DFT results

| compound | case | theory | remark | O 1s peak position (binding energy, amorphous InGaZnO4 VBM at zero, calibrated to one experimental peak) [eV] |
|---|---|---|---|---|
| amorphous InGaZnO4 capped with amorphous SiO2 (model no. 2) | mean line of the regular O atoms inside the amorphous InGaZnO4 in a stack | PBEsol ΔSCF on HSE06 geometries | one small model of the interface | 529.07 |